## an isolated pair of neutral Mo and Hf atoms, lowest electronic state found, head-on collision, by centre-of-mass energy
scalar-relativistic CCSD(T) results
remark: not checked against measurements; lacks spin-orbit coupling, which matters here
classical turning point at 10 eV: 1.546 angstrom
classical turning point at 30 eV: 1.371 angstrom

## the gas-phase silylation AlH(CH3)2 + Si2Cl6 → AlH(SiCl3)(CH3) + SiCl3CH3
ωB97M-V//ωB97X-D3(BJ) results
remark: not checked against measurements
ΔH‡(298 K) relative to separated reactants on the singlet surface: 85.9 kJ/mol

## a free-standing (112) film of 6 cation layers cut from anatase (I41/amd) TiO2, with 1 NH3 taken up on each face per 29 Å² cell
LDA on r²SCAN+rVV10 geometries results
remark: not checked against measurements; sensitive to the arrangement of H
magnitude of the vacuum-level offset between the two faces: 0.01 eV

## MgZn2-type ScOs$_2$, (11-20) top surface, current along [0001], single crystal with fully diffuse surfaces
r²SCAN + a Boltzmann size-effect model results
remark: not checked against measurements; its bulk resistivity comes from a calculation that missed its lab check; the mean free path is too short for Boltzmann transport to be reliable
electrical resistivity as a 5 nm thin film at 295 K: 39.5 micro-ohm cm
electrical resistivity as a 10 nm thin film at 295 K: 37.9 micro-ohm cm
electrical resistivity as a 20 nm thin film at 295 K: 37.2 micro-ohm cm

## cubic Cu (space group Fm$\bar{3}$m), substitutional Pt solute on the Cu site at a coherent (111) twin boundary
DFT-r2SCAN results
net atomic charge of Pt from Bader analysis, site nearest the fault plane: -0.74 e
nearest-neighbour distance of Pt at the site closest to the fault plane: 2.57 angstrom
Bader charge on Pt in the bulk-like region far from the fault: -0.74 e
shortest interatomic distance to Pt at a site far from the fault: 2.569 angstrom
V$_{rel}$ (far from the fault): 4.8 Å3

## Al(N(CH$_3$)$_2$)2Br surface species on the Al-terminated (110) facet of Al$_3$Ti
optB88-vdW//rev-vdW-DF2 results
remark: the same calculation in rev-vdW-DF2 missed its lab check
adsorption energy (negative values indicate binding): -2.88 eV
formation energy referenced to solid Al and gas-phase HBr, CH$_4$, NH$_3$ and H$_2$: -1.01 eV

## N_O in amorphous In-Ga-Zn-O (In:Ga:Zn = 3:1:1), at an O site originally bonded to Zn at 2.00 Å, Zn at 2.06 Å, In at 2.12 Å, In at 2.21 Å, Fermi level at the conduction band minimum, against ½N2 and ½O2
HSE06 (relaxed in HSE06) results
remark: a learned potential made the glass; not checked against measurements, and a related check on crystals missed; one site in one model
energy of formation for charge state +1: 5.28 eV
energy of formation for charge state 0: 4.83 eV
energy of formation for charge state -1: 4.10 eV

## gaseous ZrBr2, name: zirconium dibromide
ωB97X-D3(BJ) results
ω$_{harm}$ (mode 1 of 3, numbered by increasing wavenumber): 33 cm^-1
ω$_{harm}$ (mode 2 of 3, numbered by increasing wavenumber): 236 cm^-1
ω$_{harm}$ (mode 3 of 3, numbered by increasing wavenumber): 323 cm^-1

## gas-phase reaction [InHCl2]2 → 2 InHCl2
a collision-limit estimate on PBE0-D3(BJ) results
remark: not checked against measurements
log10(k∞,max/s⁻¹) at 200 °C: 4.7
log10(k∞,max/s⁻¹) at 300 °C: 7.1
log10(k∞,max/s⁻¹) at 400 °C: 8.8

## gas-phase ion-pair formation e⁻ + EtOH → C2H5⁺ + OH⁻ + e⁻, parent molecule: ethanol
B2GP-PLYP-D3(BJ)//ωB97X-D3(BJ) results
remark: not checked against measurements
thermodynamic threshold energy at 0 K: 10.22 eV

## isolated system of one neutral silicon atom and one neutral bromine atom, lowest electronic state found, positive if the Br end is positive
scalar-relativistic r²SCAN results
dipole moment at R = 1.8 Å: 1.67 D
dipole moment at R = 2 Å: 0.67 D

## SiCl$_2$I$_2$ adsorbed on the Si-terminated C54 TiSi$_2$(111) surface
rev-vdW-DF2 results
remark: this method missed its lab check on binding energies
harmonic Gibbs free energy of adsorption at 10 Pa and 200 °C: 0.72 eV
harmonic Gibbs free energy of adsorption at 10 Pa and 300 °C: 0.99 eV
harmonic Gibbs free energy of adsorption at 10 Pa and 400 °C: 1.24 eV